First-principles data

NaCl (#225), in shear on (111) along [11-2], other stresses relaxed by r²SCAN (remark: past the first instability in r2SCAN) => shortest Na-Cl distance (among the unstrained crystal's neighbours, at the highest stress) 2.53 Å, longest Na-Cl distance (among the unstrained crystal's neighbours, at the highest stress) 3.26 Å